{"compound": "In3SbS2", "space_group": "Pmn21, #31", "method": "r2SCAN+rVV10", "rms displacement of In along the a axis at 298 K [Å]": 0.139, "root mean square displacement (RMSD) of In along the crystallographic b axis at 298 K [Å]": 0.124, "rms vibrational amplitude of indium in the c direction at 298 K [Å]": 0.148, "rms displacement of Sb along the a axis at 298 K [Å]": 0.094, "root mean square displacement (RMSD) of Sb along the crystallographic b axis at 298 K [Å]": 0.109, "rms vibrational amplitude of antimony in the c direction at 298 K [Å]": 0.095}
{"compound": "CaScHfPt2", "space_group": "I-4m2, #119", "method": "r2SCAN", "electric field gradient Vzz at Hf [×10²¹ V/m²]": 15.0, "modulus of the hafnium nuclear quadrupole coupling e²Qq/h [MHz]": 1220, "position of the highest-frequency peak in the hafnium NQR spectrum [MHz]": 261}